Computed values

[r²SCAN+rVV10] Si(111) with a full layer of H, one on each top Si atom, etch step Cl(g) → Cl (on the site's own Si), with the surface's Si-Si (the named bond) parted (the first reaction of Cl• near the Si-Si back bond of (*Si)2SiCl2; once the site has reacted with 1 HCl), 1.15 nm^2 surface supercell (remark: its electronic state is in doubt; the etchant has already bound at the start; the saddle may be that of another motion): Si-Cl separation at the saddle point (bond formed in the reaction) = 2.63 Å, lower bound on the imaginary frequency of the first-order saddle point = 151 cm-1